{"compound": "SrNi3Mn4O12", "space_group": "Im-3", "method": "PBE+U", "calculated gap between occupied and unoccupied bands at the sampled k-points (may overestimate the band gap, reported as 0 below 0.1 eV) [eV]": 0.00}
{"compound": "Ba3Fe3In2", "space_group": "No. 194", "method": "DFT-PBE", "calculated gap between occupied and unoccupied bands at the sampled k-points (may overestimate the band gap, reported as 0 below 0.1 eV) [eV]": 0.00}
{"compound": "PbFe4O7", "space_group": "No. 15", "method": "PBE+U", "calculated gap between occupied and unoccupied bands at the sampled k-points (may overestimate the band gap, reported as 0 below 0.1 eV) [eV]": 2.79}
{"compound": "Li3MgV8O16", "space_group": "No. 8", "method": "PBE+U", "calculated gap between occupied and unoccupied bands at the sampled k-points (may overestimate the band gap, reported as 0 below 0.1 eV) [eV]": 0.80}
{"compound": "MnVO2F4", "space_group": "No. 144", "method": "PBE+U", "calculated gap between occupied and unoccupied bands at the sampled k-points (may overestimate the band gap, reported as 0 below 0.1 eV) [eV]": 1.40}
{"compound": "CaNi2F8", "space_group": "No. 97", "method": "DFT-r2SCAN", "calculated gap between occupied and unoccupied bands at the sampled k-points (may overestimate the band gap, reported as 0 below 0.1 eV) [eV]": 1.61}
{"compound": "Cr2FeAs12", "space_group": "No. 14", "method": "DFT-PBE", "calculated gap between occupied and unoccupied bands at the sampled k-points (may overestimate the band gap, reported as 0 below 0.1 eV) [eV]": 0.00}
{"compound": "Ti2WCr2B5", "space_group": "No. 166", "method": "DFT-PBE", "calculated gap between occupied and unoccupied bands at the sampled k-points (may overestimate the band gap, reported as 0 below 0.1 eV) [eV]": 0.00}
{"compound": "Li2AgMnO3", "space_group": "P42/mnm", "method": "PBE+U", "calculated gap between occupied and unoccupied bands at the sampled k-points (may overestimate the band gap, reported as 0 below 0.1 eV) [eV]": 0.00}
{"compound": "MnVCrO4", "space_group": "No. 15", "method": "DFT-r2SCAN", "calculated gap between occupied and unoccupied bands at the sampled k-points (may overestimate the band gap, reported as 0 below 0.1 eV) [eV]": 0.56}
{"compound": "Ho2Ni3Ge5", "space_group": "No. 72", "method": "DFT-PBE", "remark": "4f levels left out", "calculated gap between occupied and unoccupied bands at the sampled k-points (may overestimate the band gap, reported as 0 below 0.1 eV) [eV]": 0.00}
{"compound": "Cr2Sb2Fe2O9", "space_group": "No. 14", "method": "DFT-r2SCAN", "calculated gap between occupied and unoccupied bands at the sampled k-points (may overestimate the band gap, reported as 0 below 0.1 eV) [eV]": 1.55}
{"compound": "Li2Ni3Si", "space_group": "No. 212", "method": "DFT-PBE", "calculated gap between occupied and unoccupied bands at the sampled k-points (may overestimate the band gap, reported as 0 below 0.1 eV) [eV]": 0.00}
{"compound": "Y5Fe8Ni2", "space_group": "No. 82", "method": "DFT-PBE", "calculated gap between occupied and unoccupied bands at the sampled k-points (may overestimate the band gap, reported as 0 below 0.1 eV) [eV]": 0.00}
{"compound": "Nb4Mo6Mn5", "space_group": "No. 136", "method": "DFT-PBE", "calculated gap between occupied and unoccupied bands at the sampled k-points (may overestimate the band gap, reported as 0 below 0.1 eV) [eV]": 0.00}
{"compound": "TaWCo4", "space_group": "No. 164", "method": "DFT-PBE", "calculated gap between occupied and unoccupied bands at the sampled k-points (may overestimate the band gap, reported as 0 below 0.1 eV) [eV]": 0.00}
{"compound": "CsZnCoF6", "space_group": "Imma", "method": "DFT-r2SCAN", "calculated gap between occupied and unoccupied bands at the sampled k-points (may overestimate the band gap, reported as 0 below 0.1 eV) [eV]": 1.00}
{"compound": "Li4Ag3VO6", "space_group": "No. 146", "method": "DFT-r2SCAN", "calculated gap between occupied and unoccupied bands at the sampled k-points (may overestimate the band gap, reported as 0 below 0.1 eV) [eV]": 0.79}
{"compound": "Ni2Te2O9", "space_group": "No. 43", "method": "PBE+U", "calculated gap between occupied and unoccupied bands at the sampled k-points (may overestimate the band gap, reported as 0 below 0.1 eV) [eV]": 0.00}
{"compound": "Mn2FeV2O8", "space_group": "No. 64", "method": "PBE+U", "calculated gap between occupied and unoccupied bands at the sampled k-points (may overestimate the band gap, reported as 0 below 0.1 eV) [eV]": 2.40}
{"compound": "TiV2Ni3", "space_group": "No. 147", "method": "DFT-PBE", "calculated gap between occupied and unoccupied bands at the sampled k-points (may overestimate the band gap, reported as 0 below 0.1 eV) [eV]": 0.00}
{"compound": "LiTl2FeF6", "space_group": "No. 225", "method": "DFT-r2SCAN", "calculated gap between occupied and unoccupied bands at the sampled k-points (may overestimate the band gap, reported as 0 below 0.1 eV) [eV]": 2.21}
{"compound": "Dy2Ni2SiGe2", "space_group": "No. 63", "method": "DFT-PBE", "remark": "4f levels left out", "calculated gap between occupied and unoccupied bands at the sampled k-points (may overestimate the band gap, reported as 0 below 0.1 eV) [eV]": 0.00}
{"compound": "NaLiCr3O7", "space_group": "No. 6", "method": "PBE+U", "calculated gap between occupied and unoccupied bands at the sampled k-points (may overestimate the band gap, reported as 0 below 0.1 eV) [eV]": 0.00}
{"compound": "Ba2CoSi2O7", "space_group": "P-421m", "method": "PBE+U", "calculated gap between occupied and unoccupied bands at the sampled k-points (may overestimate the band gap, reported as 0 below 0.1 eV) [eV]": 3.37}
{"compound": "Sn2VMn3O8", "space_group": "No. 12", "method": "DFT-r2SCAN", "calculated gap between occupied and unoccupied bands at the sampled k-points (may overestimate the band gap, reported as 0 below 0.1 eV) [eV]": 0.00}
{"compound": "CuFeV2O6", "space_group": "No. 146", "method": "DFT-r2SCAN", "calculated gap between occupied and unoccupied bands at the sampled k-points (may overestimate the band gap, reported as 0 below 0.1 eV) [eV]": 0.00}
{"compound": "NdCoGa4", "space_group": "No. 63", "method": "DFT-PBE", "remark": "4f levels left out", "calculated gap between occupied and unoccupied bands at the sampled k-points (may overestimate the band gap, reported as 0 below 0.1 eV) [eV]": 0.00}
{"compound": "VBi6P4", "space_group": "No. 186", "method": "DFT-PBE", "calculated gap between occupied and unoccupied bands at the sampled k-points (may overestimate the band gap, reported as 0 below 0.1 eV) [eV]": 0.00}
{"compound": "V4Mn3Fe5", "space_group": "No. 194", "method": "DFT-PBE", "calculated gap between occupied and unoccupied bands at the sampled k-points (may overestimate the band gap, reported as 0 below 0.1 eV) [eV]": 0.00}
{"compound": "Cr2SbO6", "space_group": "No. 136", "method": "DFT-r2SCAN", "calculated gap between occupied and unoccupied bands at the sampled k-points (may overestimate the band gap, reported as 0 below 0.1 eV) [eV]": 0.00}
{"compound": "CuNiInF6", "space_group": "No. 102", "method": "PBE+U", "calculated gap between occupied and unoccupied bands at the sampled k-points (may overestimate the band gap, reported as 0 below 0.1 eV) [eV]": 0.00}